Formula & Symmetry & Case & Functional & Result \\
\hline
NbB3 & C2/c & - & HSE03+SOC & DOS near EF (about ±0.4 eV) 0.205 states/eV per atom \\
monoclinic Bi₂CaRa₂ & Cc & point defect Rb_Ra (5-fold site), 1 in 12 & PET-MAD-S 1.6 (machine-learned potential) & substitutional energy 0.80 eV \\
trigonal Ga₂BaGe₂ & P3̄m1 & (101̄1)-oriented surface, 6.7 Å film & DFT-LDA & DOS near EF (about ±0.2 eV) 0.135 states/eV per atom \\
cubic MgS₂ & Pa3̄ & (110)-oriented surface, 8.6 Å film & TM & calculated min. direct gap 2.129 eV \\
tetragonal ordered Ba₀.₈Ca₀.₂F₂ & I4/m & - & HSE & a 9.578 angstrom; c-axis lattice parameter 6.074 angstrom \\
monoclinic CuTi₄Si₄ & C2/m & point defect V_Si[0] (9-fold site), 27-atom cell, from the pure elements & PET-OMat-S (machine-learned potential) & ΔEf 2.61 eV \\
rhombohedral Ni₃PdSe₆ & R3 & point defect Pdᵢ[0], 30-atom cell, from the pure elements & r²SCAN & ΔEf 0.07 eV \\
Y2Pt3AlSi4 & P-4m2 & - & BLYP & DOS near EF (about ±0.4 eV) 0.290 states/eV per atom \\
rock-salt strontium sulfide & - & (110)-oriented surface, 8.4 Å film & GGA-PBEsol & ionization potential (IP) 4.20 eV \\
hexagonal AlZn₂Pt & P6₃/mmc & point defect Si_Al, 1 in 8 & GAM & DOS near EF (about ±0.4 eV) 0.210 states/eV per atom \\
Ga3AlN3As & Cm & Cd substituting for Al (site 1 of 2), 1 in 4 & r²SCAN & substitutional energy 2.63 eV \\
NbWIrO9 & P3 & neutral W interstitial, 36-atom cell & DFT-LDA & DOS near EF (about ±0.4 eV) 0.382 states/eV per atom \\